First-principles data

According to r2SCAN+D3(BJ)-ATM, Mg₂Sb₂O₇ (space group C2/m) has an enthalpy of formation of -2.00 eV/atom. At the PBEsol level, ordered Mg₀.₂₅Zn₀.₇₅O (space group Pmm2) shows an enthalpy of formation of -1.76 eV/atom. At the r2SCAN level, ZrPb2CGe2 (space group I-4m2) shows an enthalpy of formation of 0.73 eV/atom. According to r2SCAN, Y2Ni3P4 (space group P-4m2) has an enthalpy of formation of -1.14 eV/atom. According to HSE06, LaPdZn₂Si (space group Imm2) has an enthalpy of formation of -0.69 eV/atom. At the r2SCAN-L level, BeZn3S4 (space group Amm2) shows an enthalpy of formation of -0.98 eV/atom. According to r2SCAN, Hf₃NbAl₂C₂ (space group P3m1) has an enthalpy of formation of -0.75 eV/atom. According to r2SCAN, Y₂Ag₂SeS₃ (space group Cm) has an enthalpy of formation of -1.54 eV/atom. According to TM, Ta₂Nb₂VN₅ (space group P6̄m2) (remark: doubtful: it includes the strain energy of another functional's geometry) has an enthalpy of formation of -1.24 eV/atom. At the PBEsol level, Ba₂AuSb (space group Fm3̄m) shows an enthalpy of formation of -0.91 eV/atom. According to rMS-RPBEl, V₂Ag₂C (space group R3̄m) has an enthalpy of formation of -0.19 eV/atom. According to PBEsol, GaB₃As₄ (space group P3̄m1) has an enthalpy of formation of 0.51 eV/atom. At the r2SCAN level, Co5IrNi3 (space group P31m) shows an enthalpy of formation of 0.01 eV/atom. According to rVV10, Ba₂ScAsO₆ (space group Fm3̄m) (remark: doubtful: it includes the strain energy of another functional's geometry) has an enthalpy of formation of -2.77 eV/atom. According to PBEsol, NaScSeTe (space group R3m) has an enthalpy of formation of -1.38 eV/atom. At the PET-OMat-S (machine-learned potential) level, CaAl₂Se₄ (space group I4̄) shows an enthalpy of formation of -1.17 eV/atom. At the LDA level, Ba₄MgSe₅ (space group R3̄m) shows an enthalpy of formation of -2.00 eV/atom. According to rev-vdW-DF2, Pt₇Cu (space group Fm3̄m) has an enthalpy of formation of -0.07 eV/atom. At the r2SCAN level, ordered Na₁.₇₅Li₀.₂₅O (space group Imm2) shows an enthalpy of formation of -1.34 eV/atom. At the mBEEF level, HfPbGe₂O₈ (space group Cmm2) (remark: doubtful: it includes the strain energy of another functional's geometry) shows an enthalpy of formation of -2.04 eV/atom. According to PET-OMAD-S (machine-learned potential), ZrNbTi₂Si₄ (space group Pm) has an enthalpy of formation of -0.85 eV/atom. At the LDA level, CdAu2F8 (space group C2/m) shows an enthalpy of formation of -1.41 eV/atom. According to PBEsol, InPO₄ (space group I4̄) has an enthalpy of formation of -2.02 eV/atom. According to OFR2, ordered Hf₀.₅Ti₁.₅Pd (space group P4mm) (remark: doubtful: it includes the strain energy of another functional's geometry) has an enthalpy of formation of -0.45 eV/atom. According to HSE06, GaSc₂BP₄ (space group Pm) has an enthalpy of formation of -0.63 eV/atom. According to PBEsol, Mo₃Rh₂Pt (space group P6̄m2) has an enthalpy of formation of -0.14 eV/atom. According to PET-MAD-S 1.6 (machine-learned potential), Ba₃Sr₃As₂PBr₃ (space group Cm) has an enthalpy of formation of -1.93 eV/atom. According to HSE06, ScZrCu₂ (space group P4mm) has an enthalpy of formation of -0.12 eV/atom. According to TM, In3P2N (space group Imm2) (remark: doubtful: it includes the strain energy of another functional's geometry) has an enthalpy of formation of -0.03 eV/atom. At the HSE06 level, MnCo₅Pd₂ (space group I4/mmm) shows an enthalpy of formation of -0.33 eV/atom. According to MS2, V₄GaSiN₂ (space group P6̄m2) (remark: doubtful: it includes the strain energy of another functional's geometry) has an enthalpy of formation of -0.74 eV/atom. According to r2SCAN+D4, BeCd4Se3Te2 (space group Imm2) (remark: doubtful: it includes the strain energy of another functional's geometry) has an enthalpy of formation of -0.62 eV/atom.